First-principles data

chalcopyrite ZnSnAs2, substitutional beryllium impurity at the zinc site, 1 in 8 by GGA-PBEsol => energy of substitution 0.1 eV
Sn6SiO8 in F-43m, #216, substitutional bismuth impurity at the silicon site, 1 in 4 by GGA-PBEsol (remark: doubtful: the cell's symmetry or starting geometry may have kept it from a lower structure) => energy of substitution 6.5 eV
Ta3W3Mo in Cm, #8, substitutional niobium impurity at the tungsten site (site 1 of 3), 1 in 12 by GGA-PBEsol => energy of substitution 0.0 eV
Bi3SbS2Te4 in Pm, #6, substitutional phosphorus impurity at the antimony site, 1 in 4 by r2SCAN+D3(BJ) => energy of substitution 0.7 eV